DFT results

At the r²SCAN+rVV10 level, the clean Al(100) surface after uptake of 18.9 F atoms/nm² (surface area of 1.27 nm² per cell) (remark: a rebuilt layer, which a real surface needn't reach) shows a number of broken back bonds in the cell of 42.
According to r²SCAN+rVV10, the initially bare (100) surface of TiN after replacing 1.4 N per nm² with 3 Cl each (surface area of 0.71 nm² per cell) has a number of broken back bonds in the cell of 0.0.
At the r²SCAN+rVV10 level, the clean Ir(111) surface after uptake of 5.2 F atoms/nm² (surface area of 0.76 nm² per cell) shows a number of broken back bonds in the cell of 0.0.
At the r²SCAN+rVV10 level, HF-modified α-Al₂O₃(0001) (10.2 molecules/nm² adsorbed on the bare surface) (surface area of 1.37 nm² per cell) (remark: a rebuilt layer, which a real surface needn't reach) shows a number of broken back bonds in the cell of 12.
At the r²SCAN+rVV10 level, β-Si3N4(0001) with 6.0 NH2 and 6.0 NH per nm², after replacing 2.0 NH2 per nm² by Br (1.50 nm² cell) shows a number of broken back bonds in the cell of 0.0.
At the r²SCAN+rVV10 level, initially bare MgO(100), after adsorbing 2.8 HCl per nm² (1.41 nm² cell) (remark: a rebuilt layer, which a real surface needn't reach) shows a number of broken back bonds in the cell of 5.
According to r²SCAN+rVV10, the surface formed by adsorbing H atoms on bare bixbyite In₂O₃(111) at an areal density of 6.8 nm⁻² (surface area of 1.78 nm² per cell) (remark: a rebuilt layer, which a real surface needn't reach; electrons probably enter the slab's conduction band, so it's sensitive to the cell and method) has a number of broken back bonds in the cell of 2.
According to r²SCAN+rVV10, initially bare GaAs(110), after adsorbing 13.3 Cl per nm² (1.35 nm² cell) (remark: a rebuilt layer, which a real surface needn't reach) has a number of broken back bonds in the cell of 18.
At the r²SCAN+rVV10 level, a rearranged form of amorphous SiO2 with F, after replacing 1.4 O per nm² by 2 F each (1.45 nm² cell) (remark: one patch of a glass that a learned potential made) shows a number of broken back bonds in the cell of 0.0.
At the r²SCAN+rVV10 level, initially bare Cu(110), after adsorbing 8.4 I per nm² (0.72 nm² cell) (remark: a rebuilt layer, which a real surface needn't reach) shows a number of broken back bonds in the cell of 10.
At the r²SCAN+rVV10 level, a fluorinated rutile SnO₂(110) slab (initially 4.7 terminal F nm⁻² and 4.7 μ-F nm⁻²) with 2.3 O nm⁻² exchanged for 2 F each (surface area of 1.29 nm² per cell) (remark: a rebuilt layer, which a real surface needn't reach; sensitive to the slab's thickness) shows a number of broken back bonds in the cell of 2.
According to r²SCAN+rVV10, bare TaN(100) in the cubic structure following oxygen adsorption, 1.3 × 10¹⁴ cm⁻² O added (surface area of 0.77 nm² per cell) (remark: a rebuilt layer, which a real surface needn't reach; the starting surface has a lower form) has a number of broken back bonds in the cell of 1.
According to r²SCAN+rVV10, HBr/a-InGaZnO₄ (coverage 6.0 nm⁻², clean starting surface) (surface area of 1.16 nm² per cell) (remark: a rebuilt layer, which a real surface needn't reach; one patch of a glass that a learned potential made) has a number of broken back bonds in the cell of 10.
According to r²SCAN+rVV10, amorphous HfO2 with 6.7 OH per nm², after adsorbing 1.7 HF per nm² (1.20 nm² cell) (remark: a rebuilt layer, which a real surface needn't reach; one patch of a glass that a learned potential made) has a number of broken back bonds in the cell of 3.
According to r²SCAN+rVV10, the Si₀.₅Ge₀.₅(100)-(2×1) surface with one H on each dimer atom, after F has replaced 4.9 H per nm² (surface area of 1.23 nm² per cell) (remark: a rebuilt layer, which a real surface needn't reach; one random arrangement of the alloy) has a number of broken back bonds in the cell of 6.
According to r²SCAN+rVV10, a rearranged hexagonal La₂O₃(0001) surface, hydroxylated with OH groups, with 7.5 F/nm² substituted one-for-one for OH (surface area of 1.20 nm² per cell) has a number of broken back bonds in the cell of 0.0.
At the r²SCAN+rVV10 level, GaN(0001) with every outermost Ga singly capped (OH:H₂O = 3:1), following OH → Cl ligand exchange at 8.6 nm⁻² (surface area of 1.05 nm² per cell) (remark: a rebuilt layer, which a real surface needn't reach; the polar slab has an unscreened field; the starting surface has a lower form) shows a number of broken back bonds in the cell of 3.
According to r²SCAN+rVV10, initially bare monoclinic ZrO2(-111), after adsorbing 10.5 HF per nm² (1.33 nm² cell) (remark: a rebuilt layer, which a real surface needn't reach) has a number of broken back bonds in the cell of 14.
At the r²SCAN+rVV10 level, Si(111), with one H on each top Si atom, after replacing 0.9 H per nm² by I (1.15 nm² cell) shows a number of broken back bonds in the cell of 0.0.
At the r²SCAN+rVV10 level, the clean Rh(111) surface after uptake of 1.3 H atoms/nm² (surface area of 0.75 nm² per cell) (remark: its electronic state is in doubt; r2SCAN+rVV10's magnetism here may be an artefact) shows a number of broken back bonds in the cell of 0.0.
According to r²SCAN+rVV10, Cl-covered RuAl(110) at a coverage of 4.0 Cl atoms/nm², starting from the clean surface (surface area of 1.00 nm² per cell) (remark: r2SCAN+rVV10's magnetism here may be an artefact) has a number of broken back bonds in the cell of 0.0.
According to r²SCAN+rVV10, pristine AlN(101̄0) after adsorption of 2.2 HCl/nm² (surface area of 0.93 nm² per cell) has a number of broken back bonds in the cell of 0.0.
At the r²SCAN+rVV10 level, the hydroxyl-covered (111) facet of bixbyite-structured Y₂O₃ carrying 3.1 bridged OH groups per square nanometer, after taking up 4.1 HF per square nanometer (surface area of 1.94 nm² per cell) shows a number of broken back bonds in the cell of 0.0.
At the r²SCAN+rVV10 level, the (101̄0) surface of wurtzite ZnO with 4.5 HBr per nm² adsorbed on the bare surface (surface area of 1.34 nm² per cell) shows a number of broken back bonds in the cell of 0.0.